First-principles data

Calculations on Ge on Al's site next to Mg on Al's site in α-Al2O3 (R-3c) (charge -1, spin 1/2, about C3 symmetry, nucleus: Al with 6 O at 1.85 to 2.00 Å, 3.53 Å from the atom with the most spin, mean of 3 alike) with PBEsol on HSE06 geometries (remark: this charge is never the stable one) yield an e²qQ/h of ²⁷Al of -3.57 MHz and a net unpaired spin inside the atomic Voronoi polyhedron of 0.002 electrons.
With r2SCAN on HSE06 geometries, we obtain for a S_N-Si_Al pair in w-aluminium nitride (charge +1, spin 1/2, about Cs symmetry, nucleus: Al with 4 N at 1.88 to 1.91 Å, 3.17 Å from the atom with the most spin, mean of 2 alike) an e²qQ/h of ²⁷Al of 2.26 MHz and a net unpaired spin inside the atomic Voronoi polyhedron of 0.011 electrons.